individual Br atom on an unsupported graphene layer without defects, permeation TS | r²SCAN+rVV10 (remark: bonds of the sheet break open) | distance from the sheet's mid-plane 1.25 Å | Bader charge of Br 0.33 e | magnetic moment in the PAW sphere of Br 0.03 μB | shortest distance from the guest Br to the sheet's C 1.95 Å | largest displacement of an atom of the sheet 2.61 Å | deformation energy of the sheet 15.31 eV
In-Ga-O in the amorphous phase (In:Ga at. ratio 3:1), O atom (bonded to 1 In and 3 Ga; 3.37 Å from the defect) at an O vacancy holding one H (charge +1; as H on metal; the missing O was bonded to 3 In and 1 Ga; nearest metals In at 2.0 Å, In at 2.1 Å, Ga at 2.1 Å, In at 2.7 Å and Ga at 3.7 Å) | HSE06 on r²SCAN geometries (remark: such values missed their lab check; a learned potential made the glass) | quadrupole coupling C_Q of ¹⁷O 3.28 MHz
orthorhombic Ni₂Si in Pnma, vacancy-assisted Cu migration, Ni sublattice, paired with V_Ni, lattice parameters b < a < c | optB86b-vdW on r²SCAN geometries (remark: the same calculation in r2SCAN missed its lab check) | activation energy of diffusion at a fixed vacancy concentration 1.07 eV
monoclinic Al₃YN₄ in Cm, Ce on the Y site, ordered alloy, elemental reference states for all atomic chemical potentials | rev-vdW-DF2 with HSE06 band edges (remark: not checked against measurements) | formation energy with Fermi level in mid gap 0.89 eV | most stable charge with Fermi level in mid gap 1 e
elementary step 1,3-cyclohexadiene* → cyclo[CH₂CHCHCHCHCH]* + H* over Cu(111), chd: 1,3-cyclohexadiene | RPBE//rev-vdW-DF2 (remark: the reactant is unbound in this method, so this means little) | activation barrier from the adsorbed reactant 1.06 eV
clean (1̄11)-oriented monoclinic ZrO₂ surface, surface O atom (bonded to 2 Zr, and to Si of the adsorbate; level with the adsorbate-free surface's top heavy atom) beside intact adsorbed trisilylamine, adsorption density 0.75 nm⁻² | PBEsol ΔSCF on r²SCAN+rVV10 geometries (remark: its lab check passed, but had no case like this; at best metastable, as a reacted form is lower) | core-level O 1s binding energy (from the vacuum level of the adsorbate-free surface, calibrated to one measured line) 535.30 eV | core-level O 1s binding-energy shift (relative to the substrate's own line) -0.03 eV
a shorted capacitor of tetragonal (P4mm) PbTiO3 (001) on SrO-ended SrRuO3(001) and under SrO-ended SrVO3(001), 17 cation planes thick, ending in TiO2, cubic perovskite SrRuO3 and cubic perovskite SrVO3 strained to fit the film, abrupt single-domain model, polarized away from the top interface | r²SCAN+rVV10 (remark: not checked against measurements; carriers spilled into the film in r2SCAN+rVV10, so barriers and fields reflect a pinned band edge, not the interface) | out-of-plane polarization in the film's middle as a share of the bulk's 68 %
Si₃N₄ on (001)-oriented Si, N atom (bonded to 1 H at 1.03 Å and 3 Si at 1.84 to 1.89 Å; 3.4 Å from the defect's centre; 1.4 Å into the amorphous Si3N4 from the interface) at interstitial H (charge +1; 0.4 Å into the amorphous Si3N4 from the interface) in a stack | PBEsol ΔSCF on HSE06 geometries (remark: atoms' shifts narrowly missed their lab check; one small model of the interface; a bond of the stack has broken) | core-level N 1s binding-energy shift (relative to the mean line inside the amorphous Si3N4 without the defect) 1.75 eV | initial-state part of the N 1s shift (relative to the mean line inside the amorphous Si3N4 without the defect) 1.94 eV | final-state (screening) part of the N 1s shift (relative to the mean line inside the amorphous Si3N4 without the defect) -0.19 eV
initially bare (111)-oriented Cu₂O after a surface uptake of 7.3 × 10¹⁴ HCl/cm², 1.24 nm² supercell | r²SCAN+rVV10 (remark: a rebuilt layer, which a real surface needn't reach) | number of broken back bonds in the cell 21
shorted MIM capacitor with a wurtzite Al₀.₆₇Sc₀.₃₃N(0001) dielectric and Pt(111) electrodes, 8 cation planes, ordered alloy with zigzag minority-cation chains, fcc Pt in-plane strained to the film, abrupt interfaces and one domain, metal atoms of the top electrode's first plane replaced by Ru, polarization pointing out of the film at the top interface | RPBE on r²SCAN+rVV10 geometries (remark: the same calculation in HSE06 missed its lab check) | electron barrier (interface that the polarization points away from) 1.61 eV | electron barrier (interface that the polarization points toward) 1.63 eV | hole barrier (interface that the polarization points away from) 1.33 eV | hole barrier (interface that the polarization points toward) 1.32 eV
amorphous In-Ga-Zn oxide (In:Ga:Zn = 4:2:3), In atom (bonded to 5 O; to 6 O without the defect; 2.67 Å from the defect) at an O vacancy (charge +2; the missing O was bonded to 2 In, 1 Ga and 1 Zn; nearest metals In at 2.1 Å, Zn at 2.3 Å, Ga at 2.5 Å, In at 2.7 Å and In at 3.4 Å) | r²SCAN (remark: such values missed their lab check, which had only other elements; a learned potential made the glass) | quadrupole coupling C_Q of ¹¹⁵In 306 MHz | field-gradient asymmetry η 0.26
(0001) face of bare cobalt, ordered monolayer of the alcohol C12H26O (R-OH → RO* + ½ H2, R = dodecyl) | rev-vdW-DF2 (remark: this kind of calculation missed its lab check) | packing density with the lowest energy per molecule (out of 3.81, 4.76 and 5.44) 4.76 molecules/nm²
ordered Hf₀.₅Zr₀.₅O₂ in Pc, La-Sc pair (La_Hf–Sc_Hf), polar orthorhombic phase, Hf and Zr in alternate (001) planes, charge -1, spin 1/2, about C1 symmetry, nucleus: Zr with 7 O at 2.02 to 2.29 Å, 2.09 Å from the atom with the most spin | r²SCAN on HSE06 geometries (remark: this charge is never the stable one) | quadrupole coupling eQVzz/h of ⁹¹Zr -13.9 MHz | net spin on the atom (in its Voronoi cell) -0.012 electrons
a free-standing (011) film of 5 cation layers cut from polar orthorhombic (Pmn21) HfO2, indexed on a 3.4 × 5.1 × 3.8 Å cell, with 2 × (O replaced by NH) on each face per 43 Å² cell | r²SCAN+rVV10 (remark: not checked against measurements; includes the effect of the field from its faces' net charge; it may have no barrier to the lower form; only metastable) | excess energy per surface area (mean of both faces, relative to the crystal and free NH3 and H2O at 0 K) 2.660 J/m² | energy relative to the bulk monoclinic (P21/c) phase and free NH3 and H2O at 0 K 831.2 meV per cation | energy above the lowest structure found for this film 205 meV per cation
4H-SiC, Mg-O pair (Mg_Si–O_C), ground-state structure at each charge state q | HSE06 (remark: not checked against measurements) | relaxation volume (charge +1, Fermi level at the valence band top) 4.3 Å³ | relaxation volume (charge +1, Fermi level at the conduction band bottom) 4.6 Å³ | slope of the formation energy with tensile biaxial strain in the (001) plane (charge +1, Fermi level at the valence band top) -153 meV/% | slope of the formation energy with tensile strain under uniaxial stress along [100] (charge +1, Fermi level at the valence band top, minimum over orientations) -89 meV/% | slope of the formation energy with tensile strain under uniaxial stress along [100] (charge +1, Fermi level at the valence band top, maximum over orientations) -16 meV/%
clean, distorted cubic TaN(100) surface, C atom (bonded to 2 H and 2 C; 3.0 Å above the adsorbate-free surface's top heavy atom) of intact adsorbed BuSH, adsorption density 0.65 nm⁻² | r²SCAN+rVV10 (remark: the thin slab distorts; the surface is metastable, as it has a lower form) | bond length C-H 1.10 Å | bond length C-C 1.52 Å
the reaction Zr(C2H5)Cl3* → ZrCl3* + C2H5* on Al-terminated D023-ZrAl3(110) | optB88-vdW//rev-vdW-DF2 (remark: the same calculation in rev-vdW-DF2 missed its lab check) | activation barrier from the adsorbed reactant 0.63 eV
In-Zn-O in the amorphous phase (In:Zn at. ratio 2:1), O atom (bonded to 4 In; 3.50 Å from the defect) at an O vacancy holding one H (charge -1; as H on metal; the missing O was bonded to 2 In and 1 Zn; nearest metals In at 1.4 Å, In at 2.0 Å, Zn at 3.1 Å, Zn at 3.2 Å and In at 3.7 Å) | LAK on r²SCAN geometries (remark: such values missed their lab check; a learned potential made the glass; metals trap two of the electrons, and in HSE06 such forms are almost never as stable as charge +1; includes a lasting rearrangement of the glass) | quadrupole coupling C_Q of ¹⁷O 0.73 MHz
the reaction Ru(cymene)(tmm)* + O* → Ru(CH2C(CH)CH2)(cymene)* + OH* on Ru(0001) precovered with 7.5 O per nm², 1.59 nm² cell, cymene: p-cymene, tmm: trimethylenemethane | harmonic transition-state theory on optB88-vdW//rev-vdW-DF2 (remark: the same calculation in rev-vdW-DF2 missed its lab check on clean surfaces' barriers; may be too fast, as any rise to the separated fragments isn't counted) | log10 of the forward rate constant in s⁻¹ (200 °C, per site at unit coverages) 4.5 | log10 of the forward rate constant in s⁻¹ (300 °C, per site at unit coverages) 5.9 | log10 of the forward rate constant in s⁻¹ (400 °C, per site at unit coverages) 6.9
amorphous In-Ga-Zn oxide (In:Ga:Zn = 3:1:1), In atom (bonded to 5 O at 2.10 to 2.26 Å), defect-free, quenched sample 6 | r²SCAN with semicore states (remark: such values missed their lab check, which had only other elements; a learned potential made the glass) | quadrupole coupling C_Q of ¹¹⁵In 338 MHz
reaction Co(acac)2* → Co(CH3C(O)CHC(CH2)O)(acac)* + H* on Si-terminated CoSi2(111) precovered with 2.7 N(CH3)2 per nm², 1.49 nm² cell, acac: acetylacetonate | harmonic transition-state theory on RPBE//rev-vdW-DF2 (remark: may be too fast, as any rise to the separated fragments isn't counted) | log10 of the reaction probability per collision from the gas (300 °C, if the layer doesn't block it) -26.3
In-Zn-O in the amorphous phase (In:Zn at. ratio 1:5), Zn atom (bonded to 4 O at 1.96 to 2.02 Å), defect-free, melt-quenched sample 6 | LAK on r²SCAN geometries (remark: such values missed their lab check; a learned potential made the glass) | quadrupole coupling C_Q of ⁶⁷Zn -12.7 MHz
fluorinated (110)-oriented rutile SnO₂ with a surface fluorine concentration of 9.3 atoms nm⁻², top Sn atom (originally bonded to 5 O and 1 F) carrying 1 TMEDA (TMEDA = tetramethylethylenediamine), 1.29 nm² supercell | r²SCAN+rVV10 (remark: a state may be metastable; its electronic state is in doubt; sensitive to the slab's thickness) | Bader charge of the Sn atom 2.49 e | total Bader charge of the ligands 0.73 e | outward displacement of the Sn atom 0.08 Å | length of the Sn atom's shortest bond to the surface 2.04 Å | number of the Sn atom's remaining bonds to the surface 5
gas-phase reaction of Mo(C₆H₆)(CO)₂ with HCl giving the oxidative-addition product MoH(C₆H₆)Cl(CO)₂ | ωB97M-V//ωB97X-D3(BJ) (remark: this method missed its lab check on transition metals' reaction enthalpies; the path may end in a higher isomer of the product) | reaction enthalpy at 298 K -161.7 kJ/mol | Gibbs energy of reaction at 100 °C and 1 bar -108.7 kJ/mol | Gibbs energy of reaction at 200 °C and 1 bar -94.3 kJ/mol | Gibbs energy of reaction at 300 °C and 1 bar -79.8 kJ/mol | Gibbs energy of reaction at 400 °C and 1 bar -65.5 kJ/mol
single Co adatom on the Ta(110) surface alloy with 25 at.% Ga in the outermost layer | transition-state theory on RPBE with r²SCAN+rVV10's prefactor (remark: not checked against measurements; the added element's arrangement is assumed) | rate per path of hopping in the easiest direction (25 °C) 0.0012 s⁻¹ | rate per path of hopping in the easiest direction (100 °C) 1.8 s⁻¹ | rate per path of hopping in the easiest direction (250 °C) 7300 s⁻¹ | rate per path of hopping in the easiest direction (400 °C) 730000 s⁻¹
Mn-substituted 4H-SiC (P63mc, 2.78% of Si atoms replaced, dopant density 1.3×10²¹ cm⁻³), neutral dopant in a periodic supercell, quasi-cubic site with 4 C neighbors, undoped r2SCAN lattice parameters, 3m site symmetry, without SOC | r²SCAN (remark: not checked against measurements; another form is close in energy, and other methods may prefer it) | shift on doping of the fourth-lowest level into which the conduction band edge splits (minority spin) 0.273 eV | spectral weight of the fourth-lowest level into which the conduction band edge splits (minority spin) 16 % | shift on doping of the fifth-lowest level into which the conduction band edge splits (minority spin) 0.733 eV | spectral weight of the fifth-lowest level into which the conduction band edge splits (minority spin) 10 %
cubic Mo in Im3̄m, interstitial C paired with interstitial N, supercell: 108 sites, separation: 3.11 Å, shared host neighbors: 2, Mo neighbors: 6 for C, 6 for N | r²SCAN | change in the relaxation volume on pairing -0.4 Å³ | largest displacement of a host atom 0.39 Å | Bader charge of C -1.49 e | shortest C-Mo distance 1.97 Å | Bader charge of N -1.51 e | shortest N-Mo distance 1.95 Å
SiO2 on the polar faces of 4H-SiC, C atom (bonded to 2 H at 1.08 to 1.09 Å and 2 Si at 1.95 to 1.98 Å; bonded to the added H; 0.7 Å into the amorphous SiO2 from the interface at the Si face (0001) of 4H-SiC) at interstitial H (charge 0; spin moment 1 μB; 1.2 Å into the amorphous SiO2 from the interface at the Si face (0001) of 4H-SiC) in a stack | PBEsol ΔSCF on HSE06 geometries (remark: atoms' shifts narrowly missed their lab check; one small model of the interface; the mean of any spin-split line) | core-level C 1s binding-energy shift (relative to the same atom without the defect) -0.19 eV
GaSb (space group F-43m) doped with 5.5×10²⁰ cm⁻³ Se occupying 3.12% of the Sb sublattice, non-SOC calculation, ordered array of charge-neutral dopants, undoped r2SCAN+rVV10 cell parameters | TASK on r²SCAN geometries (remark: not checked against measurements) | dopant scattering potential for electrons (rms matrix element times cell volume, between states 0.89 Å⁻¹ apart and 0.14 eV from the band edge) 180 eV Å³
the aqueous cleavage of the Si-O bond of SiH(GeH3)2-OH (a cluster model of SiGe) by F⁻, 3 further explicit waters, etchant at 1 mol/L, an alternative to the lowest path found, associative path | ωB97M-V/SMD//B3LYP-D4 (remark: this method missed its lab check; rough, as a constrained structure stands in for a saddle) | Gibbs energy barrier at 25 °C (largest rise from the reactants or any minimum reached first) 91.1 kJ/mol
near-interface oxygen vacancy in a-La₂O₃/a-SiO₂, at a depth of 4.4 Å in amorphous SiO₂ from interface 1, 2-fold coordinated by Si | HSE06 (remark: one site in one model) | net spin moment (charge state +1) 1 μB | shortest distance across the vacancy, Si-Si (charge state +1) 3.96 Å | largest Hirshfeld spin of one atom, on Si (charge state +1) 0.69 μB
V_O + F near the interface of a-Hf₀.₅Zr₀.₅O₂ on a-SiO₂, in the amorphous Hf₀.₅Zr₀.₅O₂, 0.3 Å away from interface 1 | r²SCAN (remark: one site in one model; a lower structure may be missing; not checked against measurements) | binding energy (positive if bound) relative to a free F atom (Fermi level at the VBM of amorphous Hf0.5Zr0.5O2) 3.88 eV | binding energy (positive if bound) relative to a free F atom (Fermi level at mid-gap of amorphous Hf0.5Zr0.5O2) 5.99 eV